Computed values

HSE03 gives the (100) face of orthorhombic Hg3STe2 (space group Cmc21, orthorhombic) (slab thickness = 6.7 Å) (remark: doubtful: it includes the strain energy of another functional's geometry) a surface energy of 0.11 J/m².

LDA gives the (100) face of tetragonal CaIr2SiGe (space group P4/nmm, tetragonal) (slab thickness = 4.1 Å) (remark: doubtful: it includes the strain energy of another functional's geometry) a surface energy of 1.60 J/m².

HSE gives the (11-20) surface of Sn2AsTe (space group R3m) (8.2 Å film) (remark: doubtful: it includes the strain energy of another functional's geometry) a surface energy of 0.32 J/m².

PET-OMat-S (machine-learned potential) predicts that the (10-10) face of hexagonal hafnium palladium silicide (HfPdSi) (space group P-62m, hexagonal) (slab thickness = 13.2 Å) has a surface energy of 1.77 J/m².

HSE predicts that the (10-10) face of hexagonal Y2RuFe3 intermetallic (space group P63/mmc, hexagonal) (slab thickness = 8.7 Å) (remark: doubtful: it includes the strain energy of another functional's geometry) has a surface energy of 1.13 J/m².

GGA-PBEsol gives the (10-10) surface of Pd5Ni (space group R32) (6.7 Å film) a surface energy of 1.92 J/m².

rev-vdW-DF2 predicts that the (110) face of orthorhombic PdZn5 intermetallic (space group Amm2, orthorhombic) (slab thickness = 5.8 Å) (remark: doubtful: it includes the strain energy of another functional's geometry) has a surface energy of 1.21 J/m².

GGA-PBEsol predicts that the (110) face of orthorhombic CeAl intermetallic (space group Cmcm, orthorhombic) (slab thickness = 8.6 Å) has a surface energy of 1.27 J/m².

r²SCAN gives the (010) surface of Sc4GaN5 (space group Immm) (8.9 Å film) a surface energy of 1.21 J/m².

LDA gives the (100) face of tetragonal platinum silicide (Pt4Si) (space group P4/nmm, tetragonal) (slab thickness = 7.9 Å) (remark: doubtful: it includes the strain energy of another functional's geometry) a surface energy of 2.09 J/m².

r2SCAN+rVV10 predicts that the (100) surface of CoSi (space group Pnma) (7.9 Å film) has a surface energy of 3.06 J/m².

r²SCAN gives the (100) surface of Sr2FeMoO6 (space group I4/m) (5.5 Å film) a surface energy of 1.03 J/m².